DFT results

| Formula | Space group | Theory | Lattice parameter a [Å] | Lattice parameter c [Å] | ρ [g/cc] | Average nearest-neighbour interatomic distance [Å] | Smallest first-neighbour distance of chromium [Å] | Longest Cr–neighbour distance in the first coordination sphere [Å] |
|---|---|---|---|---|---|---|---|---|
| CrTiSiN | R3m | DFT (PBEsol) | 2.901 | 18.70 | 5.188 | 2.124 | 1.933 | 1.933 |